{"formula": "Hg2 Se3 Zn1", "sg": "P3m1, trigonal", "case": "under 2 GPa", "xc": "Stillinger-Weber (force field)", "volume [A^3/atom]": 25}